Calculated properties

We ran r2SCAN+rVV10 on the band of the O-H stretch of weakly hydrogen-bonded OH bonded to Hf and two La (one mode per cell) at the reacting site before the step O-H* + O-HfCl3* → (O)2HfCl2* + HCl (earlier: HfCl4 binds at O-H and loses Cl as HCl) on hydroxylated hexagonal La2O3(0001), with 10.0 OH per nm² (1.2 nm² cell) (remark: not checked against measurements; one of several forms of this termination) and found that its integrated IR absorption intensity per cell, polarised along the surface normal is 6.3 km/mol.

When the band of the bend of SiH bonded to Ge and two Si (2 modes per cell) at the reacting site after the step Ge2H6(g) → Ge2H5* + H* (at the two atoms of one dimer (bare Si and bare Ge)) on Si(001)-(2×1) slab with the remaining surface sites passivated by hydrogen (2.4 nm² cell) is calculated with GGA-PBEsol (remark: not checked against measurements; the product may have lower forms; rough, from few k-points), the total in-plane IR intensity per cell (both components added) is 600 km/mol.

We ran rev-vdW-DF2 on the band of the bend of OH bonded to Si (mixed with the rock of CH3 bonded to Si; 2 modes per cell) on α-cristobalite SiO2(101) with 2.4 trimethylsilyl-capped oxygen atoms and 2.4 OH groups per nm² (1.6 nm² cell) (remark: not checked against measurements; one of several forms of this termination; less sure, as it couples to atoms that were held) and found that its integrated IR absorption intensity per cell, polarised along the surface normal is 11 km/mol.

We ran r2SCAN+rVV10 on the band of the rock of CH3 bonded to Si (mixed with the antisymmetric Si-C stretch of CH3 bonded to Si; the 3rd highest in wavenumber of 4 such; 2 modes per cell) at the reacting site after the step SiMe3(NMe2) → SiMe3* + NMe2* on bare InP(110) (1.5 nm² cell) (remark: not checked against measurements; the product may have lower forms) and found that its integrated IR absorption intensity per cell, polarised along the surface normal is 1.5 km/mol.

When the band of the C-O stretch of CO bonded to W (mixed with the C-O stretch of CO bonded to Ru; the lower in wavenumber of 2 such; one mode per cell) at the reacting site after the step W(CO)5* → W(CO)4* + CO* (earlier: W(CO)6 dissociates at its bond to CO) on clean Ru(0001) surface (1.0 nm² cell) is calculated with r2SCAN+rVV10 (remark: not checked against measurements; the product may have lower forms), the integrated IR absorption intensity per cell, polarised along the surface normal is 68 km/mol.

We ran r2SCAN+rVV10 on the band of the umbrella of CH3 bonded to Si (3 modes per cell) at the reacting site before the step O-SiMe3* + Al2Me6 → O-Al2Me5* + SiMe4 (earlier: SiMe3(NMe2) binds at O-H and loses NMe2 as HNMe2) on α-Al2O3(0001) (hydroxylated, bridging OH: 15.3 nm⁻²) (1.4 nm² cell) (remark: not checked against measurements) and found that its integrated IR absorption intensity per cell, polarised along the surface normal is 31 km/mol.

We ran rev-vdW-DF2 on the band of the Ir-Si stretch of Si bonded to three C and Ir (mixed with the skeletal bend at Si bonded to three C and Ir; one mode per cell) at the reacting site before the step Cl* + SiMe3* → SiMe3Cl (earlier: SiMe3Cl dissociates at its bond to Cl) on clean Ir(111) surface (1.0 nm² cell) (remark: not checked against measurements) and found that its integrated IR absorption intensity per cell, polarised along the surface normal is 13 km/mol.

When the band of the skeletal bend at W bonded to S and 10 W (mixed with the skeletal bend at S bonded to C and three W; W-S stretch of S bonded to C and three W; one mode per cell) at the reacting site after the step EtSH → SEt* + H* (EtSH dissociates at a bond to H) on clean W(110) surface (1.1 nm² cell) is calculated with r2SCAN+rVV10 (remark: not checked against measurements; the product may have lower forms), the integrated IR absorption intensity per cell, polarised along the surface normal is 0.0 km/mol.

We ran rev-vdW-DF2 on the band of the bend of OH bonded to Si (the higher in wavenumber of 2 such; one mode per cell) at the reacting site after the step O-H* + SiMe3(NMe2) → O-SiMe3* + HNMe2 on 4H-SiC(0001) passivated with one OH group per surface silicon (1.0 nm² cell) (remark: not checked against measurements; an idealized termination; the product may have lower forms) and found that its integrated IR absorption intensity per cell, polarised along the surface normal is 0.1 km/mol.

When the band of the Si-S stretch of S bonded to Ge and Si (one mode per cell) at the reacting site after the step S-H* + SiMe3(NMe2) → S-SiMe3* + HNMe2 on (SH + H)/Ge(100)-(2×1) with one pair on every dimer and all pairs oriented alike along the row (1.3 nm² cell) is calculated with rev-vdW-DF2 (remark: not checked against measurements; the product may have lower forms), the integrated IR absorption intensity per cell, polarised along the surface normal is 23 km/mol.

We ran r2SCAN+rVV10 on the band of the antisymmetric Si-C stretch of CH3 bonded to Mo and Si (one mode per cell) at the reacting site before the step F* + SiMe3* → SiMe3F (earlier: SiMe3F dissociates at its bond to F) on clean Mo(110) surface (1.1 nm² cell) (remark: not checked against measurements) and found that its integrated IR absorption intensity per cell, polarised along the surface normal is 0.0 km/mol.

When the band of the symmetric N-H stretch of weakly hydrogen-bonded NH2 bonded to Si (4 modes per cell) at the reacting site before the step Ru(chd)(CO)3 → Ru(chd)(CO)2* + CO (chd = 1,3-cyclohexadiene) on β-Si3N4(0001) surface terminated with 6.0 NH2 and 6.0 NH per nm² (1.5 nm² cell) is calculated with r2SCAN+rVV10 (remark: not checked against measurements), the integrated IR absorption intensity per cell, polarised along the surface normal is 0.0 km/mol.